## C₅H₆ClN₃ [P2₁/c]
r²SCAN+rVV10 results
V_zz at the Cl nucleus: 34.4 ×10²¹ V/m²
EFG asymmetry (Cl): 0.09
magnitude of the Cl quadrupole coupling constant: 67.9 MHz
highest zero-field quadrupole resonance frequency of the Cl nuclei: 34.0 MHz

## Ir-Fe-Ga compound Ir₂FeGa [I4/mmm]
r²SCAN results
L*: 78
CIELAB a*: 1
b* value: -2
chroma (C*_ab): 2

## La4PtAgAu2 [R-3m]
r²SCAN results
average QTAIM charge of La: 1.44 e
average QTAIM charge of Pt: -1.87 e
average QTAIM charge of Ag: -0.94 e
average QTAIM charge of Au: -1.48 e

## magnesium vanadium oxide (Mg₃VO₄) [Cmmm]
r²SCAN results
mean-field critical temperature: 593 K
T_CW: -553 K

## Pd-Au-Ga compound Pd₃AuGa₂ [Ibam]
r²SCAN results
formation enthalpy: -0.47 eV/atom

## CaRuO3 [Pnma]
r²SCAN results
average ruthenium spin moment with its induced spin polarisation included: 1.99 μB

## Ba2Pd3As2 [P21/c]
r²SCAN+rVV10 results
average QTAIM charge of Ba: 1.30 e
average QTAIM charge of Pd: -0.52 e
average QTAIM charge of As: -0.52 e

## yttrium tantalum sulfide (YTaS₄) [C2/c]
r²SCAN with spin–orbit coupling results
r2SCAN band gap with spin-orbit coupling: 1.80 eV